Simulation summary

Formula  Symmetry  Functional  V/N [A^3/atom]
tetragonal BaPdS6  P42/m  r2SCAN+rVV10  25.0